DFT results

Q: What does PBEsol give for cubic Ru2AlSi in Fm-3m, #225 (-0.5% uniaxial deformation along [110])?
A: The minimum optical phonon frequency ω_min at the Γ point (imaginary modes negative) is 193.8 cm-1.